Calculations on CrCs₂Br₆ [Fm3̄m, No. 225] (+1% uniaxial strain along [110]) with HSE06 yield a highest spin moment of any atom of 3.056 μ_B.
With PBEsol, we obtain for Cd5MgSe4Te2 [P3m1] (+0.8% uniaxial strain along [11-20]) a V/N of 29.9 Å3/atom.